TaInSrO₅(110) surface in C2/c, terminated by O over SrIn, O and O
functional: r2SCAN
out-of-plane displacement of outer oxygen atoms (positive away from the slab centre): -0.06 angstrom

AgCuAl2S4 in I-42m, (103) surface, ending in half a plane of Ag over S
functional: r2SCAN
out-of-plane displacement of outer silver atoms (positive away from the slab centre): -0.68 angstrom

barium monouranate(001) surface in Pbcm, terminated by a half layer of BaO over O
functional: r2SCAN
out-of-plane displacement of outer barium atoms (positive away from the slab centre): -0.31 angstrom
out-of-plane displacement of outer oxygen atoms (positive away from the slab centre): -0.18 angstrom

molybdenum triboride(0001) surface in R3̄m, terminated by a half layer of Mo over 3 B
functional: r2SCAN
out-of-plane displacement of outer molybdenum atoms (positive away from the slab centre): -0.34 angstrom

YMnGe in Pnma, (100) surface, ending in Y over Mn
functional: r2SCAN
out-of-plane displacement of outer yttrium atoms (positive away from the slab centre): -0.16 angstrom

CaIrO3 in P6322, (11-20) surface, ending in O over 2 O
functional: r2SCAN
out-of-plane displacement of outer oxygen atoms (positive away from the slab centre): -0.15 angstrom

foordite (tin niobate), (110) facet, terminated by O over Sn, a half layer of O, Nb, 2 O and O
functional: r2SCAN
out-of-plane displacement of outer oxygen atoms (positive away from the slab centre): -0.65 angstrom

Rh₃Ni₂La(0001) surface in P6/mmm, terminated by a half layer of LaNi₂ over 3 Rh
functional: r2SCAN
out-of-plane displacement of outer lanthanum atoms (positive away from the slab centre): -0.44 angstrom
out-of-plane displacement of outer nickel atoms (positive away from the slab centre): -0.15 angstrom